DFT results

PET-OMAD-S (machine-learned potential) predicts that TiTaRu4Al2 (R-3m) has a bulk modulus of 218 GPa.
PET-OMAD-S (machine-learned potential) gives tetragonal aluminum indium gallium phosphide AlIn$_2$Ga$_2$P$_5$ (I$\bar{4}$m2) a bulk modulus of 73 GPa.